Σ5(210) GB in Mo with O substituted at the compressed site by r2SCAN (our DFT code, on a learned potential's structure, grain ang: 15, mesh ang: 45, relaxed ang: 10) → ΔE_seg per defect -2.94 eV
(10-11) grain boundary of ruthenium whose interstitial holes 1 and 2 are both filled by O by r2SCAN (VASP, on a learned potential's structure, cutoff ev: 450, mesh ang: 32, semicore: True) → ΔE_seg per defect -1.98 eV, grain-boundary energy γGB -4.21 J/m²